DFT results

1. HfTaNbWSi2 (space group Cm): AM05 density of states within about 0.4 eV of the Fermi level 0.637 states/eV per atom
2. TiPdIn (space group P6_3/mmc), neutral interstitial N atom (N_i), relative to the pure elements, supercell of 36 atoms: BEEF-vdW (remark: doubtful: it includes the strain energy of another functional's geometry) defect formation energy 0.47 eV
3. MoRuCoSi3 (space group R3m): mBEEF density of states within about 0.4 eV of the Fermi level 0.340 states/eV per atom
4. Ca2Cu4SiGe (10-10) surface (space group P-3m1), thickness t = 10.6 Å: r²SCAN calculated band gap 0.00 eV